DFT results

N dangling bond (backed by two Si) with added H near the interface of Si3N4 on the polar faces of GaN, interface 1, GaN (0001) (Ga face)/amorphous Si3N4, d = 2.7 Å into the Si3N4 / DFT (r2SCAN) (remark: one site in one model; shallow levels aren't counted; a lower structure may be missing; a form with H as a separate proton is probably lower) / stable charge state for EF from EV to EC in GaN: 0.00 e
oxygen vacancy with an added chlorine atom near the interface of Al2SiO5 deposited on GaN(0001), interface 1, GaN (0001) (Ga face)/amorphous Al2SiO5, d = 0.8 Å into the Al2SiO5 / hybrid DFT (HSE06) (remark: one site in one model; shallow levels aren't counted) / stable charge state for EF from EV to EC in GaN: 1 e
N dangling bond (backed by three Ga) with added OH near the interface of Al2O3 on GaN(0001), 1.3 Å deep in GaN, interface 2, N-face (000-1) GaN/Al2O3 / DFT (r2SCAN) (remark: one site in one model; shallow levels aren't counted; a lower structure may be missing; its depth differs with its charge) / stable charge state for EF from EV to EC in GaN: 0.00 e
HfO2/GaN(0001) interface with a nearby oxygen vacancy, 3.3 Å from the Ga-face GaN (0001) interface (interface 1) into the amorphous HfO2, bonded to 4 Hf / HISS (remark: one site in one model; shallow levels aren't counted; the defect moves or rebonds away from this site; a lower structure may be missing) / stable charge state for EF from EV to EC in GaN: 2 e